{"compound": "cubic Cs2LiFeCl6", "space_group": "Fm-3m, No. 225", "method": "SevenNet-l3i5 (machine-learned potential)", "remark": "not the ground state; without LO-TO splitting", "highest zone-center phonon frequency [cm-1]": 318}
{"compound": "rhombohedral cadmium chloride (CdCl2)", "space_group": "R-3m, No. 166", "method": "rev-vdW-DF2", "shear modulus (Hill average) [GPa]": 10.72, "Young's modulus (Hill average) [GPa]": 27.85, "elastic constant C11 [GPa]": 55.26, "elastic constant C12 [GPa]": 22.02, "elastic constant C13 [GPa]": 12.27}
{"compound": "W8SiC3", "space_group": "R-3m", "method": "r2SCAN", "density of states within about 0.4 eV of the Fermi level [states/eV per atom]": 0.570}
{"compound": "triclinic C8H7BrO2", "space_group": "P-1, No. 2", "system": "under biaxial strain of -1% in the (001) plane", "method": "rVV10", "remark": "doubtful", "hole mass (harmonic mean over directions) [m_e]": 2.699}